DFT results

tetragonal barium manganese arsenide (BaMn2As2) (space group I4/mmm) | r2SCAN+rVV10 | formation energy: -1.00 eV per atom
tetragonal sulfur(II) fluoride (SF2) (space group P4_2/mnm) | DFT (r2SCAN) | formation energy: -0.59 eV per atom
CsSnI3 (space group Pnma) | DFT (r2SCAN) | formation energy: -1.06 eV per atom
tetragonal Mn3InGaAs4 (space group P-42m) | r2SCAN+rVV10 | formation energy: -0.29 eV per atom
orthorhombic AgCdCr2V2Se8 (space group Imm2) | r2SCAN+rVV10 | formation energy: -0.76 eV per atom
YAu4P2F (space group Pmmn) | r2SCAN+rVV10 | formation energy: -0.82 eV per atom
hexagonal ThPH (space group P6_3/mmc) | DFT-LDA | formation energy: -1.26 eV per atom
orthorhombic NaInSnO4 (space group Pmc2_1) | hybrid DFT (HSE06) | formation energy: -1.70 eV per atom
tetragonal SrY3HfN5 (space group P4/nmm) | DFT (r2SCAN) | formation energy: -1.66 eV per atom
CuSc2Te2F4 (space group P4/mmm) | r2SCAN+rVV10 | formation energy: -2.56 eV per atom
triclinic Ta2O5(CO2) (space group P-1) | r2SCAN+rVV10 | formation energy: -2.56 eV per atom
InSn2As (space group R3m) | r2SCAN+rVV10 | formation energy: -0.12 eV per atom
hexagonal SnIrS4 (space group P6_3/mmc) | r2SCAN+rVV10 | formation energy: -0.26 eV per atom
monoclinic Sn3O5 (space group P2_1/c) | r2SCAN+rVV10 | formation energy: -1.82 eV per atom
Zn2SnO3(CO3) (space group C2/m) | r2SCAN+rVV10 | formation energy: -1.63 eV per atom
tetragonal VRh2Ir (space group P4/mmm) | DFT (r2SCAN) | formation energy: -0.46 eV per atom